Calculated properties

According to r²SCAN+rVV10, the Pb1 Pr2 S4 (110) surface (space group I-42d) has a surface energy of 0.8 J/m².
According to r²SCAN+rVV10, the pyroxene-type BiGaO3 (012) surface has a surface energy of 0.8 J/m².
At the r2SCAN level, the (310) surface of LaMg4Ag2 (space group P42/mnm) shows a surface energy of 0.9 J/m².
According to r2SCAN, the (110) surface of NiPdSi2 (space group P21/m) (no spin) has a surface energy of 1.5 J/m².
According to r2SCAN, the In4 Li1 Sr1 (110) surface (space group Immm) has a surface energy of 0.6 J/m².
At the r2SCAN level, the Mg1 N1 Zr3 (100) surface (space group Pm-3m) shows a surface energy of 1.6 J/m².
According to r2SCAN, the (101) surface of ErWC2 (space group Pnma) has a surface energy of 2.1 J/m².
According to r²SCAN+rVV10, the Br1 Cl1 Te2 (40-3) surface (space group C2/m) has a surface energy of 0.2 J/m².
At the r²SCAN+rVV10 level, the double perovskite LiBa2ReO6 (111) surface shows a surface energy of 0.8 J/m².
At the r2SCAN level, the La2 S5 Th1 (001) surface (space group Pnma) shows a surface energy of 0.5 J/m².
According to r2SCAN, the (112) surface of SrCaPb (space group Pnma) has a surface energy of 0.7 J/m².
At the r2SCAN level, the MnC6H2O4N2·2H2O (100) surface (space group P-1) shows a surface energy of 0.1 J/m².
At the r2SCAN level, the (210) surface of Zr2Co2In (space group P4/mbm) shows a surface energy of 1.9 J/m².
At the r2SCAN level, the K1 Pt2 (331) surface (space group Fd-3m) shows a surface energy of 1.0 J/m².
At the r²SCAN+D4 level, the Al1 Te1 (0001) surface (space group R3m) shows a surface energy of 0.1 J/m².
According to r2SCAN, the Bi4 Ca3 (111) surface (space group Fdd2) has a surface energy of 0.4 J/m².
According to r2SCAN, the Hg1 In4 Na1 (151) surface (space group Cmmm) has a surface energy of 0.4 J/m².
At the r2SCAN level, the calcium ferrite-type CaAl2O4 (100) surface (space group Pnma) shows a surface energy of 1.4 J/m².
According to r²SCAN+rVV10, the C8 F4 N2 (012) surface (space group P212121) has a surface energy of 0.1 J/m².
At the r2SCAN level, the monoclinic In2Ge2O7 (132) surface shows a surface energy of 1.2 J/m².
At the r2SCAN level, the Ni2 Si1 (101) surface (space group I4/mmm) (spin-paired calculation) shows a surface energy of 1.6 J/m².
At the r²SCAN+rVV10 level, the Ge1 Pb4 S4 Te1 (10-17) surface (space group R3m) shows a surface energy of 0.4 J/m².
At the r2SCAN level, the Ag3 Ba3 Cd8 (001) surface (space group Immm) shows a surface energy of 0.6 J/m².
At the r²SCAN+rVV10 level, the Ag1 Pd3 S4 (120) surface (space group P42/m) shows a surface energy of 0.9 J/m².
At the r2SCAN level, the Ag2 La1 Zn3 (21-30) surface (space group P6/mmm) shows a surface energy of 1.1 J/m².
According to r2SCAN, the O10 Sr4 Zr3 (010) surface (space group Fmm2) has a surface energy of 0.9 J/m².
According to PBEsol, the Ba2 Pd1 Sr3 (041) surface (space group Cmcm) has a surface energy of 0.4 J/m².
According to r2SCAN, the N2 Sn1 (210) surface (space group Pa-3) has a surface energy of 1.8 J/m².
At the r²SCAN+rVV10 level, the (10-11) surface of SrMg2As2 (space group P-3m1) shows a surface energy of 0.7 J/m².
According to r2SCAN, the (10-11) surface of NaSc2S3 (space group P-3m1) has a surface energy of 0.7 J/m².
At the r2SCAN level, the (10-11) surface of CaAl2P2 (space group P63/mmc) shows a surface energy of 1.0 J/m².
At the r2SCAN level, the Lu2 O5 Zr1 (100) surface (space group C2/c) shows a surface energy of 1.4 J/m².